DFT results

DFT-LDA run on Ni3Sn in P63/mmc (remark: doubtful: the average over energy may be far from the value at the Fermi level itself, and can even change the other way) finished: density of states within about 0.4 eV of the Fermi level = 0.858 states/eV per atom
hybrid DFT (HSE06) run on TaWMo3 in I4mm, no. 107 finished: density of states within about 0.4 eV of the Fermi level = 0.309 states/eV per atom
DFT (PBEsol) run on SnSi in P21 finished: density of states within about 0.4 eV of the Fermi level = 0.294 states/eV per atom
DFT (PBEsol) run on δ-WN in P-6m2, Ag substituting for W, 1 in 18 finished: density of states within about 0.4 eV of the Fermi level = 0.423 states/eV per atom
DFT (r2SCAN) run on Ta3W2Mo3 in R-3m, no. 166, Nb atom occupying a Ta lattice site (NbTa), 1 out of 12 finished: density of states within about 0.4 eV of the Fermi level = 0.541 states/eV per atom
DFT (r2SCAN) run on Ca2RhPt3 in R-3m, no. 166 finished: density of states within about 0.4 eV of the Fermi level = 0.485 states/eV per atom
hybrid DFT (HSE06) run on ZrPd2Si2 in I4/mmm, no. 139 finished: density of states within about 0.4 eV of the Fermi level = 0.388 states/eV per atom
r2SCAN+rVV10 run on Sc3RhCu2Al3 in P-62m finished: density of states within about 0.4 eV of the Fermi level = 0.665 states/eV per atom